First-principles data

crystal & symmetry & system & functional & surface energy σ [J m⁻²] \\
\hline
Y2BC & C2/m & (20-1) surface & vdW-DF3-opt2 & 0.84 \\